Within rev-vdW-DF2, Sc3Ti2N4 in P-3m1 is found to have a density of 4.51 g/cm³, an energy above competing phases of 94 meV/atom and a states at Fermi level of 0.57 per eV per atom. Tm3Ni3Al in Cmcm was studied in DFT-r2SCAN, where its density equals 9.30 g/cm³, its energy above competing phases equals 16 meV/atom and its states at Fermi level equals 0.70 per eV per atom. orthorhombic Si<sub>2</sub>Se in No. 63 was studied in r2SCAN+D4, where its density equals 3.26 g/cm³ and its energy above competing phases equals 53 meV/atom. Within DFT-PBEsol, orthorhombic ordered Zr<sub>4.5</sub>Ti<sub>0.5</sub>In in No. 47 is found to have a density of 7.09 g/cm³, an energy above competing phases of 50 meV/atom and a states at Fermi level of 1.18 per eV per atom. marcasite-type iron diphosphide was studied in DFT-r2SCAN, where its density equals 5.19 g/cm³, its energy above competing phases equals -37 meV/atom and its cohesive energy equals 4.25 eV/atom. Measurements on FeP2 (Pnnm) find a density of 5.12 g/cm³ (X-ray). Within DFT-r2SCAN, trigonal Ti<sub>3</sub>C<sub>2</sub>N in No. 164 is found to have a density of 5.07 g/cm³, an energy above competing phases of 7 meV/atom, a cohesive energy of 7.01 eV/atom and a states at Fermi level of 0.22 per eV per atom. ZrBr in R-3m was studied in r2SCAN+D4, where its density equals 5.57 g/cm³, its energy above competing phases equals -47 meV/atom and its states at Fermi level equals 0.15 per eV per atom. Within DFT-r2SCAN, orthorhombic RhSi (rhodium silicide) in No. 62 is found to have a density of 7.96 g/cm³, an energy above competing phases of -49 meV/atom, a cohesive energy of 5.90 eV/atom and a states at Fermi level of 0.27 per eV per atom. Experimentally, RhSi (Pnma) has a density of 8.071 g/cm³ (MnP type, X-ray density). Within DFT-r2SCAN, Zn2Sn2As3N in C2 is found to have a density of 5.81 g/cm³, an energy above competing phases of 91 meV/atom and a cohesive energy of 2.96 eV/atom. Within DFT-r2SCAN, tetragonal Pd<sub>6</sub>TaHf in No. 123 is found to have a density of 13.35 g/cm³, an energy above competing phases of 29 meV/atom, a cohesive energy of 5.52 eV/atom and a states at Fermi level of 0.33 per eV per atom. Within DFT-r2SCAN, monoclinic Ga<sub>4</sub>LiNa<sub>3</sub>Si<sub>8</sub>O<sub>24</sub> in No. 3 is found to have a density of 3.85 g/cm³, an energy above competing phases of 6 meV/atom and a cohesive energy of 5.74 eV/atom. Within r2SCAN+rVV10, orthorhombic LuSmO<sub>3</sub> in No. 62 is found to have a density of 8.92 g/cm³ and an energy above competing phases of 18 meV/atom. Within DFT-r2SCAN, triclinic BaBS<sub>3</sub> in No. 1 is found to have a density of 3.15 g/cm³, an energy above competing phases of 43 meV/atom and a cohesive energy of 4.70 eV/atom. antiperovskite TlCa<sub>3</sub>N was studied in rev-vdW-DF2, where its density equals 4.80 g/cm³, its energy above competing phases equals 18 meV/atom and its states at Fermi level equals 0.64 per eV per atom. Within DFT-r2SCAN, orthorhombic Pd<sub>2</sub>YGe in No. 62 is found to have a density of 8.53 g/cm³, an energy above competing phases of -14 meV/atom, a cohesive energy of 4.99 eV/atom and a states at Fermi level of 0.34 per eV per atom. rock-salt scandium monosulfide in No. 225 was studied in DFT-PBEsol, where its density equals 3.75 g/cm³, its energy above competing phases equals 19 meV/atom and its states at Fermi level equals 0.50 per eV per atom. Measurements on ScS (Fm-3m) find a density of 3.59 g/cm³ (pycnometry). Within r2SCAN+rVV10, tetragonal AlCd<sub>2</sub>CuS<sub>4</sub> in No. 82 is found to have a density of 4.33 g/cm³, an energy above competing phases of 5 meV/atom and a cohesive energy of 3.72 eV/atom. orthorhombic Nd<sub>2</sub>O<sub>2</sub>(CO<sub>3</sub>) (neodymium oxycarbonate) in No. 63 was studied in DFT-r2SCAN, where its density equals 5.81 g/cm³ and its energy above competing phases equals -54 meV/atom. Measurements on Nd2O2(CO3) (P63/mmc) find a density of 5890 kg/m³. Within DFT-r2SCAN, LiCu2Ga4 in P4/mmm is found to have a density of 6.72 g/cm³, an energy above competing phases of 28 meV/atom, a cohesive energy of 3.13 eV/atom and a states at Fermi level of 0.23 per eV per atom. Within r2SCAN+rVV10, As4Te3 in R-3m is found to have a density of 6.30 g/cm³, an energy above competing phases of 51 meV/atom, a cohesive energy of 2.78 eV/atom and a states at Fermi level of 0.05 per eV per atom. rhombohedral ordered Ta<sub>0.5</sub>Nb<sub>0.5</sub>C in No. 166 was studied in DFT-r2SCAN, where its density equals 11.06 g/cm³, its energy above competing phases equals 18 meV/atom, its cohesive energy equals 8.07 eV/atom and its states at Fermi level equals 0.33 per eV per atom. rhombohedral Zr<sub>2</sub>CN in No. 166 was studied in DFT-r2SCAN, where its density equals 6.87 g/cm³, its energy above competing phases equals 32 meV/atom, its cohesive energy equals 7.44 eV/atom and its states at Fermi level equals 0.25 per eV per atom. Within DFT-r2SCAN, Sr-åkermanite (Sr2MgSi2O7) in P-421m is found to have a density of 3.69 g/cm³, an energy above competing phases of -18 meV/atom and a cohesive energy of 6.11 eV/atom. Within r2SCAN+D4, rhombohedral YB in No. 166 is found to have a density of 4.85 g/cm³, an energy above competing phases of 67 meV/atom and a states at Fermi level of 0.83 per eV per atom.